formula & case & functional & remark & initial-state chemical shift of the O 1s binding energy from its mean in the defect-free film [eV] & initial-state oxygen 1s core-electron binding energy minus that of the same atom without the defect [eV] \\
\hline
amorphous InGaZnO4 with a low mass density of 5.24 g cm⁻³ & O atom (bonded to 1 In, 1 Ga and 1 Zn; to 2 In, 1 Ga and 1 Zn without the defect; 2.82 Å from the defect) at an O vacancy holding two H (charge 0; as two H on metals; the missing O was bonded to 2 In and 1 Ga; nearest metals Ga at 1.8 Å, In at 2.3 Å, In at 2.4 Å, Ga at 3.2 Å and Ga at 3.4 Å) & r²SCAN & not checked against measurements; a learned potential made the glass; with the core hole its sign may differ & 0.39 & -0.14 \\